When a B_C center in KCN6O2 (P-1, triclinic) (1 out of 4) is calculated with DFT-r2SCAN, the total spin magnetic moment of the cell is 1 μ_B and the maximum site-projected spin moment is 0.147 μ_B.
When a Bi_Se center in MgCd3Se2Te2 (Amm2, orthorhombic) (1 out of 8) is calculated with DD-RSH-CAM, the total spin magnetic moment of the cell is 1 μ_B and the maximum site-projected spin moment is 0.323 μ_B.
When a Ni_Y[0] center in YNiO3 (yttrium nickelate) (R-3c, rhombohedral) (40 atoms per supercell) is calculated with DFT-PBEsol (remark: doubtful: two programs disagree under PBEsol), the total spin magnetic moment of the cell is 1.157 μ_B.
We ran r²SCAN+rVV10 on a Vac_K[0] center (site 2 of 3) in K3NaZn2Sn2 (Pm, monoclinic) (32 atoms per supercell) (remark: doubtful: the moment doesn't fit the electron count, so bands are partly filled on this k-mesh) and found that its total spin magnetic moment of the cell is 0.750 μ_B and its maximum site-projected spin moment is 0.097 μ_B.
We ran r²SCAN+D3(BJ) on a Sb_Sn center (next to 4 S and 2 Se) in HfSnS2Se2 (C2/m, monoclinic) (1 out of 4) (remark: doubtful: the moment doesn't fit the electron count, so bands are partly filled on this k-mesh) and found that its total spin magnetic moment of the cell is 0.556 μ_B and its maximum site-projected spin moment is 0.087 μ_B.
We ran DFT-r2SCAN on Si substituting for N (site 7 of 8) in GaAlN2 (P3m1) (4.17% Si) (remark: doubtful: the moment doesn't fit the electron count, so bands are partly filled on this k-mesh) and found that its total spin magnetic moment of the cell is 0.750 μ_B and its maximum site-projected spin moment is 0.144 μ_B.
We ran DFT-HSE06 on a Cd_Ag center in Cr2AgSe4 (I4_1/amd, tetragonal) (1 out of 4) and found that its total spin magnetic moment of the cell is 21.79 μ_B and its maximum site-projected spin moment is 3.146 μ_B.
When a Mn_Cr center in RbCdCrCl6 (P312, trigonal) (1 out of 6) is calculated with vdW-DF-C09, the total spin magnetic moment of the cell is 19 μ_B and the maximum site-projected spin moment is 3.624 μ_B.
We ran DFT-PBEsol on Sn substituting for Ga (site 2 of 2) in Ga3Al4BN8 (Cm) (1 in 12) and found that its total spin magnetic moment of the cell is 0.926 μ_B and its maximum site-projected spin moment is 0.106 μ_B.
When a neutral Ga interstitial in Sr2MnGaO5 (Ima2) (36-atom cell) is calculated with HISS, the total spin magnetic moment of the cell is 17 μ_B and the maximum site-projected spin moment is 3.764 μ_B.
We ran r²SCAN+D3(BJ) on a Vac_K[0] center in K2CuP (Cmcm, orthorhombic) (32 atoms per supercell) and found that its total spin magnetic moment of the cell is 1 μ_B and its maximum site-projected spin moment is 0.057 μ_B.
We ran DFT-HSE06 on a Hf_Lu center in NaLuRuH6 (F-43m, cubic) (1 out of 4) (remark: doubtful) and found that its total spin magnetic moment of the cell is 0.250 μ_B and its maximum site-projected spin moment is 0.035 μ_B.
We ran DFT-PBEsol on a Na_V center in Mg3V2O8 (magnesium orthovanadate) (Cmce, orthorhombic) (1 out of 4) and found that its total spin magnetic moment of the cell is 4 μ_B and its maximum site-projected spin moment is 0.917 μ_B.
We ran r²SCAN+rVV10 on a Cr_Pt center (site 2 of 2) in HfSnPt2Se8 (P2/m, monoclinic) (1 out of 4) (remark: doubtful: the moment doesn't fit the electron count, so bands are partly filled on this k-mesh) and found that its total spin magnetic moment of the cell is 2.885 μ_B and its maximum site-projected spin moment is 2.971 μ_B.
When a Pb_In center (site 3 of 4) in In4Al3As2Sb5 (Cm, monoclinic) (1 out of 12) is calculated with HSEsol (remark: doubtful), the total spin magnetic moment of the cell is 0.500 μ_B and the maximum site-projected spin moment is 0.054 μ_B.
When B substituting for Ge in thortveitite-type Sc2Ge2O7 (C2/m) (1 in 6) is calculated with DFT-r2SCAN, the total spin magnetic moment of the cell is 1 μ_B and the maximum site-projected spin moment is 0.536 μ_B.